formula & symmetry & method & result \\
\hline
HfZrSb & I4/mmm & DFT-r2SCAN & total DOS at the Fermi energy calculated with SOC 0.58 per eV per atom \\
LaAu2Ga2 & P4/nmm & DFT-r2SCAN & electronic DOS at the Fermi energy 0.54 per eV per atom \\
Rh4InSn6 & I-42m & DFT-r2SCAN & E_f -0.39 eV per atom \\
Li4Mn3Ti3Sn2O16 & Cm & r2SCAN+U & minimum lithium–oxygen bond distance d_min 1.80 Å; minimum titanium–oxygen bond distance d_min 1.92 Å; minimum manganese–oxygen bond distance d_min 1.93 Å; minimum tin–oxygen bond distance d_min 2.03 Å \\
Ti6C2O3N & C2/m & DFT-r2SCAN & calculated band gap 0.00 eV \\
IrAg2Zn5 & I4/mmm & DFT-r2SCAN & plasma frequency 6.17 eV; v_F,rms 9.08 ×10⁵ m/s; electrical resistivity times electron MFP 12.2 ×10⁻¹⁶ Ω m²; ω_p,min 4.65 eV; ħω_p (max) 6.81 eV; figure of merit ρλ along the optimal transport axis 10.1 ×10⁻¹⁶ Ω m² \\
CoPd2S4 & Imma & DFT-r2SCAN & mean imaginary part of the interband dielectric function from 800 to 2500 nm 22 \\
Rb2MoOCl5 & I4mm & r2SCAN+U+rVV10 & m*_DOS (electrons) 5.7 m_e; N_C (300 K) 3.5e+20 cm⁻³; separation between the lowest conduction band and the next one of the same spin 0.02 eV; hole effective mass m_h* 4.1 m_e; density of states effective mass of holes 6.3 m_e; effective DOS N_v (T = 300 K) 4e+20 cm⁻³ \\